First-principles data

When the (100) surface of VGeSb (space group P4/nmm) (5.4 Å film) is calculated with LDA (remark: doubtful: the run may have ended in a false, metastable or unconverged electronic or spin state), the magnetic moment per atom is 0.00 μB per atom.

We ran r2SCAN on substitutional germanium on the arsenic site (next to 4 Y and 2 Zr) in orthorhombic Y3ZrAs4 (space group Cmmm) (substituted fraction x = 1/16) and found that its a is 8.112 Å, its b lattice parameter is 11.44 Å, its unit cell dimension c is 4.037 Å, its mean dopant–neighbour distance over the 6 closest atoms is 2.842 Å and its relative variation of the volume per atom is 0.234 %.